Calculated properties

formula; case; method; remark; BE of occupied level 4 (levels counted from the highest, degeneracies grouped) [eV]
gaseous H2S; name: hydrogen sulfide; G0W0@ωB97X-D3(BJ)//ωB97X-D3(BJ); not checked against measurements; 23.6